Simulation summary

gas-phase silylation Hf(N(CH3)2)3Cp + SiH4 → Hf(N(CH3)2)2(SiH3)Cp + HN(CH3)2 | ωB97M-V//ωB97X-D3(BJ) | κ_Eckart (highest TS, 100 °C): 1 | κ_Eckart (highest TS, 200 °C): 1 | κ_Eckart (highest TS, 300 °C): 1 | κ_Eckart (highest TS, 400 °C): 1
C_O with added H near the a-Al2O3/a-InGa3Zn2O8 interface, 5.9 Å into the amorphous InGa3Zn2O8 from interface 1 | HSE06 (remark: one site in one model; this method missed its lab check) | C-13 Fermi-contact coupling constant of the atom with the highest spin density, charge state +2: 76.1 MHz
(101) surface of α-cristobalite SiO2 with 4.9 Q³ silanols per nm², reaction In-O-H* + InMe3 → In-O-InMe2* + CH4 (next cycle's ligand exchange; following O-H* + InMe3 → O-InMe2* + CH4 and then O-InMe2* + H2O → O-InMe(OH)* + CH4 and then O-InMe(OH)* + H2O → O-In(OH)2* + CH4; the grafted In is bonded to one O and one OH of the surface), 1.63 nm² cell | RPBE//r2SCAN+rVV10 (remark: r2SCAN+rVV10 missed its lab check on barriers; the reference surface relaxed to a lower form; the starting fragment isn't quite the equation's) | activation energy Ea measured from the adsorbed state: 0.85 eV | energy of the transition state with respect to the infinitely separated reactants: 1.00 eV | largest energy rise from any state to any later state along the reaction coordinate, including product desorption: 1.00 eV
reaction CoCp(CO)2* → Co(cyclo[CCHCHCHCH])(CO)2* + H* on Co/Si-terminated CoSi(100) precovered with 2.6 N(CH3)2 per nm², 1.56 nm² cell | harmonic transition-state theory on RPBE//rev-vdW-DF2 (remark: an adsorbed state may be short-lived; may be too fast, as any rise to the separated fragments isn't counted; the reactant is unbound in this method, so this means little) | log10 of the rate constant of the forward reaction in s⁻¹ at 200 °C: 7.3 | log10 of the rate constant of the forward reaction in s⁻¹ at 300 °C: 8.2 | log10 of the rate constant of the forward reaction in s⁻¹ at 400 °C: 8.9
amorphous oxide of Ga and Zn in the atomic ratio 1:1, O atom (bonded to 2 Ga and 2 Zn; to 1 Ga and 2 Zn without the defect; 3.35 Å from the defect) at interstitial H (charge +1; as a hydroxyl; nearest metals Ga at 2.4 Å, Zn at 2.4 Å, Ga at 2.7 Å, Ga at 2.7 Å and Zn at 2.9 Å) | LAK on r2SCAN geometries (remark: such values missed their lab check; a learned potential made the glass; includes a lasting rearrangement of the glass) | ¹⁷O NMR quadrupolar coupling parameter C_Q: -3.19 MHz
gas-phase protolysis Ru(C2H5)Cp(CO)2 + CH3OH → Ru(CH3O)Cp(CO)2 + C2H6 | PBE0-D3(BJ)//ωB97X-D3(BJ) (remark: the same calculation in ωB97M-V missed its lab check on activation energies; part of the path wasn't followed, so the barrier may be higher) | enthalpy of the singlet transition state for step 1 of 2 relative to the separated reactants at 298 K: 143.0 kJ mol⁻¹
sinoite (disilicon dinitride oxide), O antisite on the N site next to a N antisite on the O site, charge +1, spin 1/2, about C1 symmetry, nucleus: O with 3 Si at 1.77 to 1.79 Å, part of the defect, 2.86 Å from the atom with the most spin | HSE06 | ¹⁷O Fermi contact term: 3.25 MHz | anisotropic ¹⁷O hyperfine coupling constant b (A∥ = a + 2b): -0.11 MHz | oxygen-17 quadrupole coupling constant (QCC): 6.50 MHz | electric field gradient asymmetry parameter: 0.05 | site spin magnetisation (Voronoi-cell integration): -0.002 electrons | integrated p spin density inside the atomic PAW sphere: -0.001 electrons
shorted capacitor of tetragonal (P4mm) BaTiO3 (001) on SrO-ended SrRuO3(001) and under Pd(001), 17 cation planes thick, ending in TiO2, cubic perovskite SrRuO3 and fcc Pd strained to fit the film, abrupt single-domain model, polarized away from the top interface, planes counted from the interface that the polarization points away from | r2SCAN+rVV10 (remark: not checked against measurements) | local density of states at the Fermi energy in cation plane 7: 2.6e-05 per eV per cation | local density of states at the Fermi energy in cation plane 8: 3.2e-07 per eV per cation | local density of states at the Fermi energy in cation plane 9: 4.7e-06 per eV per cation | local density of states at the Fermi energy in cation plane 10: 1.7e-07 per eV per cation | local density of states at the Fermi energy in cation plane 11: 2.9e-05 per eV per cation | local density of states at the Fermi energy in cation plane 12: 1.9e-06 per eV per cation
monoclinic ZrO2 (P21/c), Tc on Zr's site, net spin 2 μB at charge -3 and 1 μB at charge -4, in a metastable form at charge -4 | HSE06 (remark: one charge is never the lowest (negative U); the spin is unsure; one charge would lose its carrier to a band; the host also self-traps holes; such energies were too low in their lab check) | vertical optical emission energy, defect to valence band, charge -4 before capture: 3.97 eV
gas-phase oxidative addition MoCp2 + N2H4 → Mo(NH2)2Cp2 | PBE0-D3(BJ) on a saddle from the learned potential OrbMol-v2 (remark: not checked against measurements; DFT didn't confirm this saddle) | singlet transition-state energy without ZPE relative to the free reactants: 164.9 kJ mol⁻¹ | triplet-path TS energy relative to the isolated reactants (electronic, no ZPE): 195.6 kJ mol⁻¹
AlCl3 on Al/Sc-terminated Al3Sc(111) with 2.5 Me-amd nm⁻² preadsorbed, 2.03 nm² cell, Me-amd: N,N'-dimethylacetamidinate | optB88-vdW//rev-vdW-DF2 (remark: the same calculation in rev-vdW-DF2 missed its lab check on clean surfaces; the layer rearranges into a higher form than its reference, and a lower one may exist) | adsorption energy E_ads (negative = bound): -1.96 eV
InF3(01-12), ligand transfer F* + SnCl4 → Cl* + SnFCl3, which hands Cl to a top In atom (originally bonded to 6 F), 1.17 nm² cell | ωB97M-V//r2SCAN+rVV10 (remark: not checked against measurements) | adsorption energy before reaction (negative if bound): -1.44 eV | energy of reaction between the separated reactants and the separated products: 0.02 eV | energy of the adsorbed products relative to the separated reactants, before desorption: -0.50 eV | product desorption energy: 0.52 eV
h-BN (P63/mmc), Al on B's site next to Be on B's site, at the measured lattice, charge 0, spin 1/2, about C1 symmetry, nucleus: N with 3 B at 1.43 to 1.47 Å, 2.46 Å from the atom with the most spin | HSE06 | integrated p spin density inside the atomic PAW sphere: 0.019 electrons
hydroxylated (001) face of monoclinic-phase HfO2 bearing 7.6 bridging OH groups per square nanometer, N atom (bonded to 3 F, and to Hf of the surface) of intact adsorbed NF3, coverage 0.95 per nm² | r2SCAN+rVV10 (remark: at best metastable, as a reacted form is lower) | smallest bond length d(N–F): 1.36 Å | max. N-F bond distance: 1.39 Å | N(adsorbate)-Hf(surface) bond distance: 2.81 Å | vertical distance above the highest heavy atom of the adsorbate-free surface: 1.4 Å
MgF2 (110), ligand transfer F* + AlCl2(CH3) → Cl* + AlFCl(CH3), which hands Cl to a top Mg atom (originally bonded to 5 F), 1.58 nm² cell | HSE06-D3(BJ)//r2SCAN+rVV10 (remark: not checked against measurements) | adsorption energy before reaction (negative if bound): -2.31 eV
amorphous oxide of In and Ga in the atomic ratio 1:1, O atom (bonded to 1 In and 2 Ga; 3.20 Å from the defect) at interstitial H (charge +1; as a hydroxyl; nearest metals Ga at 2.4 Å, Ga at 2.7 Å, In at 2.8 Å, In at 2.8 Å and In at 2.8 Å) | r2SCAN (remark: not checked against measurements; a learned potential made the glass; without the cell's charged background, about 0.2 eV higher per unit of positive charge; with the core hole its sign may differ) | O 1s binding energy shift without final-state effects, relative to the O average in the defect-free film: 0.36 eV | initial-state contribution to the O 1s binding energy shift, referenced to the same atom with no defect present: 0.06 eV
bilayer In2Te3 in the α-In2Se3 structure, fourfold sides facing inward, on the sliding path from AcBbA BcCaB to AcBbA CaAbC stacking, sites lettered from the bottom, anions in capitals | r2SCAN+rVV10 (remark: not checked against measurements; a layer's own planes slip at some shifts, so it may keep its form only by symmetry) | lattice constant (fixed at the monolayer value): 4.324 Å | change in the potential step ΔV = V(vacuum above) − V(vacuum below): 61.1 mV | switchable out-of-plane polarization P_2D (half the absolute change in dipole per area): 0.271 pC/m | binding energy between the layers: 14.81 meV Å⁻² | theoretical shear strength for interlayer slip: 295 MPa
reaction Zr(CH3)2Cp2* + H* → Zr(CH3)Cp2* + CH4* on Si-terminated ZrSi2(021) (axes c < a < b) | rev-vdW-DF2 (remark: this method missed its lab check) | activation energy relative to the separately adsorbed reactants: 1.27 eV
Mg migration along the Σ5 (210)[001] symmetric tilt grain boundary in fcc Ir | RPBE (remark: the same calculation in r2SCAN missed its lab check) | migration energy of the Mg–vacancy pair on Ir sites along [001]: 2.11 eV | migration energy of the Mg–vacancy pair on Ir sites along [1-20]: 2.37 eV | magnesium interstitial or interstitialcy migration barrier in the [001] direction: 1.69 eV | magnesium interstitial or interstitialcy migration barrier in the [1-20] direction: 1.98 eV
shorted capacitor of tetragonal (P4mm) BaTiO3 (001) on SrO-ended SrRuO3(001) and under Pt(001), 17 cation planes thick, ending in TiO2, cubic perovskite SrRuO3 and fcc Pt strained to fit the film, abrupt single-domain model | r2SCAN+rVV10 (remark: not checked against measurements) | lower principal strain of the bottom electrode to fit the film (positive if tensile): 1.2 % | higher principal strain of the bottom electrode to fit the film (positive if tensile): 1.2 % | lower principal strain of the top electrode to fit the film (positive if tensile): 0.8 % | higher principal strain of the top electrode to fit the film (positive if tensile): 0.8 %
SnSSe (Se/Sn/S, bottom to top) atop monolayer PtSe2, AbC CaB stacking, sites lettered from the bottom, anions in capitals, strained to a common lattice | LDA (remark: not checked against measurements) | relative energy with respect to AbC AbC stacking: 109.62 meV per unit cell | distance from the top atomic plane of the lower layer to the bottom atomic plane of the upper layer: 3.641 Å | out-of-plane potential difference (top minus bottom, in vacuum): -226.6 mV
ZnTe (F-43m) with P on 1.56% of the Te sites (2.8×10²⁰ cm⁻³), periodic array of neutral dopants, at the undoped r2SCAN+rVV10 lattice, no spin-orbit coupling | LAK on r2SCAN geometries (remark: the same calculation in HSE06 missed its lab check) | calculated band gap change of the undoped host at the same hole concentration in a jellium background: 0.001 eV | increase in the optical gap ΔEg,opt (undoped host, equal hole density in jellium): 0.193 eV | hole optical effective mass (undoped host, same hole concentration, jellium background): 0.518 m0 | unscreened plasmon energy of the undoped host at matched hole density in a homogeneous neutralizing background: 0.860 eV
amorphous oxide of In and Ga in the atomic ratio 1:5, Ga atom (bonded to 4 O at 1.82 to 1.90 Å) (the 3rd highest in coupling of 3 such), defect-free, quenched sample 8 | HSE06 on r2SCAN geometries (remark: such values missed their lab check; a learned potential made the glass) | NQCC C_Q for Ga-71: 13.0 MHz
manganese segregated at the Ru(0001)∥N-terminated wz-AlN(000-1) coincidence interface, substituting on the most open Ru site, one solute atom per 0.76 nm², matched at 4:3 surface cells, rotated by 30°, AlN strained by 0.5% and 0.5% | r2SCAN (remark: not checked against measurements; an idealized interface, with no sites tried inside the AlN) | segregation energy relative to a substitutional site in bulk Ru (negative = favorable segregation): -0.75 eV